Computed values

Compound, System, Functional, Remark, Lower limit of the base-10 logarithm of the rate of uptake on Si3N4 relative to that on SiO2 at 150 °C, Lower limit of the base-10 logarithm of the rate of uptake on Si3N4 relative to that on SiO2 at 250 °C, Upper limit of the common logarithm of the ratio of the uptake rate on Si3N4 to that on SiO2 at 150 °C, Upper limit of the common logarithm of the ratio of the uptake rate on Si3N4 to that on SiO2 at 250 °C
"NH2/NH-terminated a-Si3N4 (4.3 and 4.3 nm⁻², respectively) versus OH-terminated a-SiO2 (4.1 nm⁻²)", "initial uptake of (benzene)(1,3-cyclohexadiene)ruthenium with no inhibitor, precursor at 10 Pa", transition-state theory on ωB97M-V//r2SCAN+rVV10 (no better than guessing on published processes), "r2SCAN+rVV10 missed its lab check on sticking probabilities; first steps on ideal surfaces, not a film's selectivity; one patch of a glass that a learned potential made; the limits are for a further step that takes 1 s or no time; the slab has a lower form; this approach missed its lab check on selectivity; uptake on Si3N4 may be too low; uptake on SiO2 may be too low", -19.4, -18.3, -15.9, -10.1